DFT results

Cs3BrI2 (110) surface (P4/mmm, no. 123), 12.5 Å film by HSE06@PBE -> calculated band gap E_g 4.6 eV
orthorhombic osmium diboride (Pmmn, no. 59), C dopant on a B site, 6.25% C by GGA-PBE -> density of states N(E) averaged over approximately E_F ± 0.4 eV 0.251 states/eV per atom